RPBE predicts that interstitial O at the (211) twin boundary in θ-CuAl2 (solute concentration at the boundary of 1 atom/0.74 nm²) (remark: not checked against measurements) has a Rice-Wang strengthening energy per solute atom (positive = strengthening, negative = embrittling), solute in its most stable site on either fracture surface of -0.32 eV.
LAK on r2SCAN geometries predicts that GaN (P63mc) with Be on 6.25% of the Ga sites (2.7×10²¹ cm⁻³) (periodic array of neutral dopants, at the undoped r2SCAN lattice, no spin-orbit coupling) (remark: the same calculation in HSE06 missed its lab check) has a BM shift (undoped host, RBA, same hole density p) of 0.480 eV, a rigid-band m*_opt of the dopant-free host at matched hole concentration of 1.45 m_0 and an unscreened plasma energy of the undoped host in the rigid-band approximation at the same hole concentration of 1.61 eV.